First-principles data

Crystal	Symmetry	System	Theory	Bulk modulus [GPa]
Zr₂PdAuGa₂	P3̄m1	m/n superlattice, m = 2, n = 2	r²SCAN	134
Ba₂Mg₂BiSbH₂	P4mm	m/n superlattice, m = 1, n = 1	PET-OMat-S (machine-learned potential)	28
ordered RbZnAs₀.₅P₀.₅	P3̄m1	m/n superlattice, m = 2, n = 2	PET-MAD-S 1.6+D3(BJ) (machine-learned potential)	39
MgAs2	I4122	-	GGA-PBEsol	41
LaAlTeSe	Pm	m/n superlattice, m = 3, n = 3	PET-OMAD-S (machine-learned potential)	52
MgAsP	C222	m/n superlattice, m = 2, n = 2	HSE	46
TaNbS4	P-3m1	1 + 1 superlattice	HSE06+D3(BJ)	60
BaPtInGe2	I4mm	-	GGA-PBEsol	79
TaTiCo₆	I4mm	m/n superlattice, m = 1, n = 1	MACE-MPA-0 (machine-learned potential)	196
Nb₂SiB	P6₃/mmc	-	MACE-MPA-0 (machine-learned potential)	139
Nb₆CoRh	Pm3̄	m/n superlattice, m = 1, n = 1	SevenNet-0 (machine-learned potential)	201
ordered Cs₀.₅Rb₀.₅Mg₀.₅Cd₀.₅Sb	Pmm2	m/n superlattice, m = 1, n = 1	HSEsol	21
Nb₅V₅Pd₂	Pmma	m/n superlattice, m = 2, n = 2	PET-OMAD-S (machine-learned potential)	172
Mn₃Fe₃Ge₂	Pmmn	m/n superlattice, m = 2, n = 2	PET-OMat-S (machine-learned potential)	202
RhAuCd₄	P4/mmm	-	PET-MAD-S 1.6 (machine-learned potential)	73
ordered Si₀.₅Sn₀.₂₅Ge₀.₂₅	P4̄m2	m/n superlattice, m = 3, n = 3	GGA-PBEsol	69
BSiGeAs	I2₁2₁2₁	m/n superlattice, m = 1, n = 1	PET-MAD-S 1.6 (machine-learned potential)	98
Fr2ZnCdAs2	P-6m2	2 + 2 superlattice	HSE	28
ordered Cr₂Al₀.₅Ga₀.₅	P4/mmm	m/n superlattice, m = 1, n = 1	PET-OMat-S (machine-learned potential)	114
TlRbLi₂Se₂	P4mm	-	MACE-MPA-0 (machine-learned potential)	20
AgAu	Pbcm	m/n superlattice, m = 2, n = 2	r²SCAN	125
HfZrFe₇	Cm	m/n superlattice, m = 1, n = 1	PET-OMat-S (machine-learned potential)	150
CsAlAsH	P3m1	-	GGA-PBEsol	35
Ir2Co2SiGe	P4/nmm	2 + 2 superlattice	PET-OMat-S (machine-learned potential)	222